First-principles data

trigonal W2V2SSe7 in P3m1 by rev-vdW-DF2 → net magnetic moment 0.1 μB per atom
tetragonal Co5Al in P4/mmm by BEEF-vdW → net magnetic moment 1.2 μB per atom
orthorhombic Mn3Co2PtNi2 in Fmm2 by HSE06 → net magnetic moment 0.0 μB per atom
Ce2FeRuSi2 in P-4m2 by PBEsol → net magnetic moment 0.1 μB per atom
rhombohedral SrCo3 in R-3m, in the unit cell of SrCu3 by HSE12s → net magnetic moment 1.4 μB per atom
orthorhombic UAu2 in Cmmm, (001) in-plane biaxial strain of +2% by r²SCAN → net magnetic moment 0.0 μB per atom
Mn3Pd4 in C2/m by HSE06 (remark: not the ground state) → net magnetic moment 2.0 μB per atom
rhombohedral RuGaO3 in R-3 by HSE06 → net magnetic moment 0.2 μB per atom
tetragonal MnGe4S5 in I4, AFM, alternating (001) planes by PBEsol → net magnetic moment 0.0 μB per atom
hexagonal CsNiF3 in P63/mmc, spins alternating (0001) planes by r²SCAN+rVV10 → net magnetic moment 0.0 μB per atom [measured: CsNiF3 (phase not stated): saturation moment per atom = 0.12 μB (4.2 K, not the form ordering near 2.7 K)]
tetragonal Mn4Co5 in I4/mmm, uniaxial strain ε = +3.6% along [100] by PBEsol → net magnetic moment 1.9 μB per atom
C12H10CuN12 in P-1, -1.5% biaxial strain in the (001) plane by r²SCAN+D3(BJ) → net magnetic moment 0.0 μB per atom
tetragonal MoAg7 in I4/mmm by vdW-DF2 (remark: not the ground state) → net magnetic moment 0.0 μB per atom
tetragonal neptunium diantimonide in P4/nmm by PBEsol (remark: not the ground state) → net magnetic moment 1.1 μB per atom
monoclinic YTiTa2O8 in P2 by HSEsol → net magnetic moment 0.1 μB per atom
monoclinic Pd6Co in C2/m, in the unit cell of Pd6Pt by PBEsol → net magnetic moment 0.6 μB per atom
tetragonal Fe2ZnSi in P4/mmm, uniaxially strained by +4.5% along [001], zero transverse strain by TM → net magnetic moment 0.4 μB per atom
tetragonal CoCu4Ag4 in I4/mmm by r²SCAN+rVV10 (remark: not the ground state) → net magnetic moment 0.2 μB per atom
tetragonal Ca4V3O10 in I4/mmm, in the unit cell of Sr4V3O10 by PBEsol → net magnetic moment 0.0 μB per atom
tetragonal CrPt7 in I4/mmm, uniaxial strain ε = -1.5% along [001] by PBEsol (remark: doubtful) → net magnetic moment 0.3 μB per atom
orthorhombic MnFeCo3Ni3 in Cccm, +2% biaxial strain in (001), no Poisson relaxation by PBEsol → net magnetic moment 1.5 μB per atom
Fe3Pt2Pd3 in P-4m2, on the lattice of Fe3Pt2Ni3 by r²SCAN → net magnetic moment 1.4 μB per atom
cubic Mo15Co in Pm-3m, uniaxially strained by +1.5% along [111], zero transverse strain by PBEsol → net magnetic moment 0.1 μB per atom
tetragonal ordered Fe3Ga0.5In0.5 in P4/mmm by WC → net magnetic moment 1.8 μB per atom
hexagonal CoPd3 in P63/mmc by r²SCAN → net magnetic moment 0.8 μB per atom [measured: CoPd3 (phase not stated): saturation moment per atom = 0.85 μB (extrapolated to 0 K and infinite field, magnetic induction)]
orthorhombic MnPt5 in Cmmm by r²SCAN → net magnetic moment 0.8 μB per atom
HfTi2VO8 in C222 by LDA → net magnetic moment 0.1 μB per atom
tetragonal MnCu2Zn in P4/mmm by BEEF-vdW → net magnetic moment 0.0 μB per atom
C4H12Br2CuN20 in P4nc by r²SCAN+D3(BJ) → net magnetic moment 0.0 μB per atom
tetragonal TiAuAg in I4mm by LDA → net magnetic moment 0.0 μB per atom
trigonal NbVI6 in P-31m, uniaxial strain ε = -1.5% along [11-20] by r²SCAN+D3(BJ) → net magnetic moment 0.2 μB per atom
tetragonal Ba2RuNbO6 in P4/mmm, ordering with P4/mmm symmetry, 33% of pairs unlike by BEEF-vdW → net magnetic moment 0.1 μB per atom